Q: What does r2SCAN+rVV10 give for Ba2InGeSe5 in Cmc2_1, No. 36?
A: The formation energy is -1.32 eV/atom.

Q: What does r2SCAN+rVV10 give for Cs2GeTe4 in Pnma?
A: The electron mass (along b) is 0.44 m_e, the electron mass (along a) is 0.47 m_e and the electron mass (along c) is 0.96 m_e.

Task: estimate the DFT-r2SCAN result for CaRhIrSn2 in P4/nmm, No. 129.
Answer: volume 21.4 Å³/atom

Task: estimate the DFT-HSE06 result for Cr7TiO12 in P1, No. 1.
Answer: computed band gap 1.99 eV

Task: estimate the DFT-r2SCAN result for Nb3O7F in Cm, No. 8.
Answer: elastic constant (C46) -0.8 GPa

Task: estimate the r2SCAN+rVV10 result for C10H18N2S2 in C2/c, No. 15.
Answer: electron mass (at 3° from the normal to the ab plane) 1.9 m_e, electron mass (at 3° from a) 3.1 m_e and electron mass (along b) 3.5 m_e

Q: What does r2SCAN+rVV10 give for RuMo2Te4 in P-1, No. 2?
A: The elastic constant (C11) is 120 GPa, the elastic constant (C12) is 11.3 GPa, the elastic constant (C13) is 9.5 GPa, the elastic constant (C22) is 121 GPa, the elastic constant (C23) is 8.1 GPa and the elastic constant (C33) is 125 GPa.

Task: estimate the DFT-r2SCAN result for EuCoOSe in P63mc.
Answer: colour CIELAB (L*) 45, colour CIELAB (a*) -1, colour CIELAB (b*) -6 and colour CIELAB (C*) 6

Q: What does r2SCAN+rVV10 give for Y3As2Te in P-3m1, No. 164?
A: The mean Bader charge (Y) is 1.76 e, the mean Bader charge (As) is -1.94 e and the mean Bader charge (Te) is -1.41 e.

Task: estimate the r2SCAN shifted to the HSE06 gap result for RbHg2GaF8 in P-1.
Answer: onset of direct absorption at 1 per μm 4.33 eV, computed onset above band gap 0.28 eV, onset of direct absorption at 10 per μm 5.85 eV, direct absorption at 589 nm 0.00 per μm and efficiency of an ideal solar cell 0.5 μm thick by direct absorption 0.0 %

Q: What does DFT-r2SCAN give for LiCaUN3 in P21/m?
A: The volume is 14.5 Å³/atom.

Task: estimate the DFT-r2SCAN result for SrRh12B6 in R-3m, No. 166.
Answer: absorption of a small sphere in water (400 to 700 nm) 14 μm²/μm³ and absorption of a small sphere in water (700 to 1350 nm) 4.5 μm²/μm³